Computed values

crystal & system & method & remark & reaction energy of the conversion [eV] \\
\hline
clean In$_2$O$_3$(111), bixbyite (D5_3) structure & reaction In* + SiF4(g) → [1 Si in In's place, with 1 F adsorbed]* + InF3(g) at a top In atom (originally bonded to 5 O), 1.78 nm² cell & ωB97M-V//r2SCAN+rVV10 & not checked against measurements & 2.60 \\